When Li3AmTe3 (space group R-3) is calculated with HSE06, the computed direct gap Eg^dir is 0.78 eV.
We ran r2SCAN+rVV10 on Rb2CuAs (space group #63) and found that its computed direct gap Eg^dir is 1.37 eV.
When C6H14Cl4N2Pd (space group P-1) is calculated with HSE06, the computed direct gap Eg^dir is 3.17 eV and the computed band-gap energy (incl. SOC) is 3.12 eV.
We ran HSE06 on Cs2CuNiCl6 (space group #139) and found that its computed direct gap Eg^dir is 2.47 eV.